First-principles data

compound, case, functional, remark, E_max(proposed path) − E(gas-phase reactant) [eV]
surface reaction Ir(CH2CHCH2)3_ads → Ir(CH2CHCH2)2(CH2CHCH)_ads + H_ads on Ir(111) with 5.0 × 10¹⁴ cm⁻² of preadsorbed O, surface cell area 1.61 nm², r²SCAN+rVV10//rev-vdW-DF2, "the same calculation in rev-vdW-DF2 missed its lab check on clean surfaces' barriers; the barrier may be far too high, as the top wasn't joined to the reactant; the barrier may be too low, as DFT didn't follow the whole path; any barrier to entering the layer is left out; no saddle, as the path falls straight to the products", -1.61
the reaction Sc(MeCp)3* → Sc(MeCp)2* + (MeCp)* on Al/Sc-terminated Al3Sc(111) precovered with 10.3 Sc per nm², 2.03 nm² cell, optB88-vdW//rev-vdW-DF2, "the same calculation in rev-vdW-DF2 missed its lab check on clean surfaces' barriers; a lower path, on which other bonds change too, may exist; no saddle, as the path falls straight to the products; a reactant or product has no intact minimum", -4.13
"dissociation of adsorbed Si2Cl6 into adsorbed SiCl2SiCl3 and Cl on Mo-covered, Si-terminated tetragonal MoSi2(112) (19.4 Mo nm⁻²)", periodic surface cell of 1.24 square nanometres, optB88-vdW//rev-vdW-DF2, "the same calculation in rev-vdW-DF2 missed its lab check on clean surfaces' barriers; no saddle, as the path falls straight to the products; a reactant or product has no intact minimum; further bonds break past the saddle", -2.09
reaction AlH2(Cp)* → AlH2* + (Cp)* on Al-terminated NiAl(100), -, r²SCAN+rVV10//rev-vdW-DF2, "the same calculation in rev-vdW-DF2 missed its lab check; the barrier may be far too high, as the top wasn't joined to the reactant; no saddle, as the path falls straight to the products", -3.27
decomposition of surface-bound RhCl3 to surface-bound RhCl2 and Cl on Rh(111) with 15.9 coadsorbed Zn atoms per nm², 1.01 nm² cell, r²SCAN+rVV10//rev-vdW-DF2, "the same calculation in rev-vdW-DF2 missed its lab check on clean surfaces' barriers; the energy of spin polarization is rev-vdW-DF2's; no saddle, as the path falls straight to the products; the slab's lower magnetic state isn't used; a reactant or product has no intact minimum", -1.87
"*O3 → *O2 + *O on CH2CHCHCH2*-precovered Ru(0001), 2.0 CH2CHCHCH2* nm⁻²", surface cell area 1.02 nm², optB88-vdW//rev-vdW-DF2, "the same calculation in rev-vdW-DF2 missed its lab check on clean surfaces' barriers; no saddle, as the path falls straight to the products; a reactant or product has no intact minimum; further bonds break past the saddle", -3.89